[HSE06 on r2SCAN geometries] dimerized Si(100) (2×1) carrying 6.8 F atoms/nm² on former H sites of an adlayer of one H per dimer atom, recoil ejection of F from the surface, kick along the outward normal to the F atom, which has 1 F-Si bond to the surface and is outermost, 1.18 nm² cell at 0 K (remark: the same calculation in r2SCAN missed its lab check on differences between elements' cohesive energies): frozen-atom removal energy (to take neutral F far away with every atom frozen) = 5.61 eV